Formula  Symmetry  Functional  Formation energy from the elements [eV per atom]
Tl3O4  Fd-3m, No. 227  r2SCAN  -0.74
V8O  I4/mmm, No. 139  r2SCAN  -0.54